Simulation summary

We ran TASK on a (010) slab of CrMo (space group #65) (10.7 Å thick film) and found that its work function is 4.23 eV.
We ran MS-B86bl on a (100) slab of CaNiP2Pd (space group #119) (8.0 Å thick film) and found that its work function is 3.71 eV.
When a (110) slab of MoTa4W (space group #123) (4.5 Å thick film) is calculated with r²SCAN, the work function is 4.65 eV.
We ran HSE on a (100) slab of Cu2MgMnS4 (space group #121) (13.3 Å thick film) and found that its work function is 5.67 eV.
When the (101) surface of NbRh (space group P4/mmm) (11.4 Å film) is calculated with r²SCAN (remark: doubtful: the cells may differ in a second way, such as a distortion that only some of them made, so their differences needn't come from the stated change), the work function is 4.25 eV.
We ran GGA-PBEsol on the (010) surface of NiAuZn3 (space group P21/m) (5.5 Å film) and found that its work function is 4.56 eV.
We ran r²SCAN+SOC on a (111) slab of Hf3Si (space group #221) (7.3 Å thick film) and found that its work function is 4.08 eV.
We ran optPBE-vdW on a (110) slab of CPSc3 (space group #63) (10.0 Å thick film) and found that its work function is 3.57 eV.
We ran GGA-PBEsol on a (11-20) slab of La3NZn (space group #167) (7.0 Å thick film) and found that its work function is 2.32 eV.
We ran HSE on a (100) slab of InNb8 (space group #139) (9.8 Å thick film) and found that its work function is 3.90 eV.
When a free-standing 2D crystal of MoS3TaTe (space group #10) (3L) is calculated with r²SCAN+SOC (remark: doubtful), the work function is 4.97 eV.
We ran TASK on a (110) slab of NbPd (space group #123) (7.9 Å thick film) and found that its work function is 3.87 eV.
We ran DFT-LDA on the (110) surface of SrMg2Y (space group P4/mmm) (13.9 Å film) and found that its work function is 3.34 eV.
When the (100) surface of Ni3Fe (space group P4/nmm) (6.1 Å film) is calculated with r²SCAN+rVV10, the work function is 4.38 eV.
When a (100) slab of Ag2GaSiSr (space group #107) (6.7 Å thick film) is calculated with HSE, the work function is 3.79 eV.
We ran r²SCAN on a (11-20) slab of Au2CoCuSn4 (space group #156) (4.1 Å thick film) and found that its work function is 4.38 eV.